DFT results

ordered NbAs0.5P0.5 (Imm2, #44), (001) plane strained biaxially by -0.8%
functional: DFT (PBEsol)
average volume per atom: 16.2 Å^3/atom